{"compound": "amorphous HfO2 on amorphous In3GaZn2O8", "system": "O atom (bonded to 1 H at 0.96 Å and 3 Hf at 2.12 to 2.73 Å; bonded to the added H; 1.6 Å into the amorphous HfO2 from the interface) at interstitial H (charge +1; 0.7 Å into the amorphous HfO2 from the interface) in a stack", "method": "DFT-HSE06", "remark": "one small model of the interface", "intrinsic-atomic-orbital (IAO) charge of O (ground state) [e]": -0.75}